Simulation summary

Formula, System, Theory, Remark, Result
ALD surface step Rh(CH3C(O)CC(CH3)O)* → Rh* + CH3C(O)CC(CH3)O* on the Al/Rh-terminated RhAl(110) slab, -, RPBE//rev-vdW-DF2, -, activation barrier from the adsorbed reactant 0.05 eV
"loss of one O atom from adsorbed OBO to the Rh(111) surface, leaving BO* and O*", -, rev-vdW-DF2, this method missed its lab check, activation barrier from the adsorbed reactant 1.37 eV
breakdown of SiCl3CH2CHCH2 already adsorbed on Ni/Si-terminated NiSi(111) into CH2CHCH2* and SiCl3*, -, optB88-vdW//rev-vdW-DF2, "the same calculation in rev-vdW-DF2 missed its lab check; only an estimate, as no saddle converged", activation barrier from the adsorbed reactant 2.20 eV; energy of the transition state relative to the gas-phase reactant 0.33 eV
elementary step cyclo[C(CHCH2)CHCHCHCHCH]* → cyclo[C(CHCH)CHCHCHCHCH]* + H* on the Ru(0001) surface, -, r²SCAN+rVV10//rev-vdW-DF2, the same calculation in rev-vdW-DF2 missed its lab check, activation barrier from the adsorbed reactant 0.50 eV; energy of the transition state relative to the gas-phase reactant -3.81 eV
reaction Mo((CH3)3CN)2(N(CH3)2)2* → Mo((CH3)3CN)2(CH3NCH2)(N(CH3)2)* + H* on Mo(110) precovered with 11.4 Si per nm², 1.75 nm² cell, rev-vdW-DF2, "this method missed its lab check on clean surfaces' barriers; the surface itself rearranges; the barrier may be too high, as the path starts above the reactants' lowest state", activation barrier from the adsorbed reactant 1.11 eV
reaction Al(CH3)3* → Al(CH3)2* + CH3* on Al-terminated RuAl(100) precovered with 6.5 CH3 per nm², 1.07 nm² cell, rev-vdW-DF2, "this method missed its lab check on clean surfaces' barriers; the layer rearranges into a higher form than its reference, and a lower one may exist; only an estimate, as no saddle converged", activation barrier from the adsorbed reactant 1.25 eV; energy of the transition state relative to the gas-phase reactant 0.77 eV
the reaction Ti(CH3)Cl* → TiCl* + CH3* on Al-terminated Al3Ti(110), -, r²SCAN+rVV10//rev-vdW-DF2, the same calculation in rev-vdW-DF2 missed its lab check, activation barrier from the adsorbed reactant 0.80 eV
"H loss from cyclo[CH2CH2CH2CH2CH2CH2CHCH]* to the surface, giving cyclo[CH2CH2CH2CHCH2CH2CHCH]* + H*, on Al/Ir-terminated IrAl(110)", -, RPBE//rev-vdW-DF2, -, activation barrier from the adsorbed reactant 1.69 eV; energy of the transition state relative to the gas-phase reactant 1.31 eV
reaction CF3C(O)2CHC(CF3)O* → hfac* + O* on Cu(111), hfac: hexafluoroacetylacetonate, r²SCAN+rVV10//rev-vdW-DF2, the same calculation in rev-vdW-DF2 missed its lab check, activation barrier from the adsorbed reactant 0.46 eV
the reaction HCl* → Cl* + H* on Si-terminated tetragonal MoSi2(112), -, r²SCAN+rVV10//rev-vdW-DF2, the same calculation in rev-vdW-DF2 missed its lab check, activation barrier from the adsorbed reactant 0.24 eV; energy of the transition state relative to the gas-phase reactant -0.05 eV
CH3NH* dissociation to CH3N* and H* on C54-phase TiSi2(131) with mixed Si/Ti termination (indexed with a < b < c), -, rev-vdW-DF2, this method missed its lab check, activation barrier from the adsorbed reactant 1.02 eV
reaction AlH2(acac)* → AlH(acac)* + H* on Ni(111), acac: acetylacetonate, rev-vdW-DF2, this method missed its lab check; a bond is so stretched that an adsorbate may be little more than its pieces; a pose with a barely broken bond is lower, activation barrier from the adsorbed reactant 0.00 eV
the reaction CH2NH2* → CH2* + NH2* on Si-terminated IrSi(011) (axes b < a < c), -, r²SCAN+rVV10//rev-vdW-DF2, the same calculation in rev-vdW-DF2 missed its lab check, activation barrier from the adsorbed reactant 0.76 eV
breakdown of CH3C(C)CH already adsorbed on Al/Ni-terminated NiAl(110) into CH3CC* and CH*, -, rev-vdW-DF2, this method missed its lab check, activation barrier from the adsorbed reactant 1.16 eV
reaction cyclo[C(CH3)N(CH3)SiN(CH3)]* → SiN(C(CH3)(NCH3))(CH3)* on Ir(111), -, r²SCAN+rVV10//rev-vdW-DF2, the same calculation in rev-vdW-DF2 missed its lab check, activation barrier from the adsorbed reactant 0.68 eV
elementary step Mo(NH2)I* → Mo(NH)I* + H* on β-Mo2N(001) (Mo/N termination), -, r²SCAN+rVV10//rev-vdW-DF2, the same calculation in rev-vdW-DF2 missed its lab check; the program warned about an electronic state, activation barrier from the adsorbed reactant 1.29 eV
"loss of one H atom from adsorbed SiH(CH3)2 to the W(110) surface, leaving Si(CH3)2* and H*", -, RPBE//rev-vdW-DF2, -, activation barrier from the adsorbed reactant 0.17 eV
cleavage of the bond to H in SiH3N(C(CH3)(NCH(CH3)2))(CH(CH3)2)* yielding SiH2N(C(CH3)(NCH(CH3)2))(CH(CH3)2)* and one H adatom on the Ni-terminated δ-Ni2Si(100) slab (bulk axes b < a < c), -, r²SCAN+rVV10//rev-vdW-DF2, the same calculation in rev-vdW-DF2 missed its lab check; it probably has a faster way to split, activation barrier from the adsorbed reactant 0.00 eV; energy of the transition state relative to the gas-phase reactant -3.19 eV
dissociation of adsorbed cyclo[C(CH3)(SiH3)CHCHCHCH] into adsorbed MeCp and SiH3 on the Si-terminated (011) surface of PtSi (lattice parameters b < a < c), -, rev-vdW-DF2, this method missed its lab check, activation barrier from the adsorbed reactant 1.20 eV; energy of the transition state relative to the gas-phase reactant -0.60 eV
loss of Br from Al(N(CH3)2)Br* to form Al(N(CH3)2)* and Br* on the mixed Al/Sc termination of Al3Sc(111), -, rev-vdW-DF2, this method missed its lab check, activation barrier from the adsorbed reactant 0.40 eV
"loss of one F atom from adsorbed SiClF3 to the Co/Si-terminated CoSi(100) surface, leaving SiClF2* and F*", -, rev-vdW-DF2, "this method missed its lab check; only an estimate, as no saddle converged", activation barrier from the adsorbed reactant 0.60 eV; energy of the transition state relative to the gas-phase reactant 0.19 eV
Ta(NH3)F4* dissociation to Ta(NH3)F3* + F* over ε-TaN(10-11) with N termination, -, r²SCAN+rVV10//rev-vdW-DF2, "the same calculation in rev-vdW-DF2 missed its lab check; the barrier may be too low, as DFT didn't follow the whole path", activation barrier from the adsorbed reactant 0.30 eV
the reaction CHOH* → CH* + OH* on Si-terminated MnP-type RhSi(011) (axes b < a < c), -, optB88-vdW//rev-vdW-DF2, the same calculation in rev-vdW-DF2 missed its lab check, activation barrier from the adsorbed reactant 0.49 eV
"loss of one N atom from adsorbed CCN to the Al/Co-terminated CoAl(110) surface, leaving C2* and N*", -, optB88-vdW//rev-vdW-DF2, the same calculation in rev-vdW-DF2 missed its lab check, activation barrier from the adsorbed reactant 1.48 eV